First-principles data

ScAlO3 (R32), Zn substituting for Al, 1 in 8 / GGA-PBE / calculated widest band gap in the vicinity of the Fermi level 4.210 eV / calculated HOMO-LUMO energy gap ΔE$_{HL}$ 0.000 eV
trigonal Sn$_2$SiGe$_3$ (P3m1), neutral missing Sn atom (site 1 of 4), 36-atom cell, from the pure elements / GGA-PBEsol (remark: doubtful) / formation energy E$_f$ 2.09 eV
β-InSe, ultrathin sheet, 1 layer / PBE+D3(BJ) / cleavage energy 0.30 J/m^2
orthorhombic PtSi(0 0 1) surface, 14.9 Å film / RPBE (remark: doubtful: it includes the strain energy of another functional's geometry) / γ$_{surf}$ 1.27 J/m^2